DFT results

Within PBEsol on r²SCAN+rVV10 geometries, the Pt(111)/wz-Al0.67Sc0.33N(0001)/Pt(111) heterostructure under short-circuit conditions (8 cation planes thick, ordered alloy with zigzag chains of the rarer cation, fcc Pt strained to fit the film, abrupt single-domain model, polarized from bottom to top, with one added H atom in the layer of cation plane 3 from the bottom, one per 55 Å², neutral cell) (remark: not checked against measurements) is found to have an incorporation energy of the added H relative to H2 at 0 K, uncorrected of 0.34 eV.